CH3 adsorbed on Ru(10-15) precovered with 1.8 (EtCp) per nm², 1.69 nm² cell
functional: r2SCAN+rVV10//rev-vdW-DF2
remark: the same calculation in rev-vdW-DF2 missed its lab check on clean surfaces
surface binding energy of the adsorbate, E_b (negative if bound): -2.45 eV

SiMe3Cl adsorbed on GaN(10-10), with one OH on each top Ga and one H on each top N, undissociated, 1.01 molecules/nm²
functional: ωB97M-V//r2SCAN+rVV10
remark: not checked against measurements; at best metastable, as a reacted form is lower in r2SCAN+rVV10
adsorption energy, negative when adsorption is favourable: -0.58 eV

HBr on clean amorphous HfO₂, undissociated, 0.84 molecules/nm²
functional: ωB97M-V//r2SCAN+rVV10
remark: not checked against measurements; one small patch, and a learned potential made the glass; at best metastable, as a reacted form is lower in r2SCAN+rVV10
adsorption energy, negative when adsorption is favourable: -0.62 eV

SiCl₄ adsorbed on the CH₂CHCH₂-precovered (3.4 nm⁻²), Co/Si-terminated CoSi(100) surface, in-plane cell area 1.17 nm²
functional: r2SCAN+rVV10//rev-vdW-DF2
remark: the same calculation in rev-vdW-DF2 missed its lab check on clean surfaces; the slab's lower magnetic state isn't used
surface binding energy of the adsorbate, E_b (negative if bound): -0.43 eV

CH₃/C54-TiSi₂(111) (Si termination, CH₃CH(CH₃)O precoverage 4.4 nm⁻²), in-plane cell area 1.36 nm²
functional: rev-vdW-DF2
remark: this method missed its lab check on clean surfaces; the surface itself rearranges; the layer rearranges into a higher form than its reference, and a lower one may exist; an adsorbed state may be short-lived; the layer has a lower arrangement that the search missed; the search may have missed a lower arrangement of the layer
surface binding energy of the adsorbate, E_b (negative if bound): -1.85 eV
coverage-induced change in adsorption energy from the clean surface (positive if weaker): 0.33 eV

Ni(iPr-amd)2 adsorbed on Ni/Si-terminated NiSi(111) precovered with 7.8 Ni per nm², 1.54 nm² cell, iPr-amd: N,N'-diisopropylacetamidinate
functional: optB88-vdW//rev-vdW-DF2
remark: the same calculation in rev-vdW-DF2 missed its lab check on clean surfaces; the surface itself rearranges; close to its periodic image, so may depend on the cell's size
surface binding energy of the adsorbate, E_b (negative if bound): -4.55 eV

CF₄ on the (101) surface of α-cristobalite SiO₂ carrying 4.9 F atoms per nm², undissociated, 0.61 molecules/nm²
functional: ωB97M-V//r2SCAN+rVV10
remark: not checked against measurements
adsorption energy, negative when adsorption is favourable: -0.22 eV

adsorbed CO on Ir(100)
functional: r2SCAN+rVV10//rev-vdW-DF2
remark: the same calculation in rev-vdW-DF2 missed its lab check
surface binding energy of the adsorbate, E_b (negative if bound): -2.48 eV
formation energy (gas-phase references: CH₄, H₂O, H₂): 0.59 eV

SiF₂I₂ on the mixed cobalt/silicon-terminated CoSi₂ (110) surface
functional: rev-vdW-DF2
remark: this method missed its lab check
surface binding energy of the adsorbate, E_b (negative if bound): -0.82 eV
formation energy referenced to gas-phase HF, SiH₄, HI and H₂: -4.58 eV

Rh(hfac)(CO)2 adsorbed on Rh(211) precovered with 5.6 CH3 per nm², 1.78 nm² cell, hfac: hexafluoroacetylacetonate
functional: RPBE//rev-vdW-DF2
remark: the same calculation in rev-vdW-DF2 missed its lab check on clean surfaces
surface binding energy of the adsorbate, E_b (negative if bound): 2.18 eV
coverage-induced change in adsorption energy from the clean surface (positive if weaker): 3.54 eV

acetic acid adsorbed on Pt(111), with a quarter layer of O in fcc hollows (2×2), undissociated, 0.94 molecules/nm²
functional: vdW-DF2
remark: not checked against measurements; at best metastable, as a reacted form is lower in r2SCAN+rVV10
adsorption energy, negative when adsorption is favourable: -0.57 eV

MoCl5 adsorbed on amorphous Al2O3 with 7.2 F per nm², coverage 0.90 per nm², intact
functional: r2SCAN+rVV10
remark: not checked against measurements; one small patch, and a learned potential made the glass; the surface is metastable, as it has a lower form; at best metastable, as a reacted form is lower in r2SCAN+rVV10
adsorption energy, negative when adsorption is favourable: -1.47 eV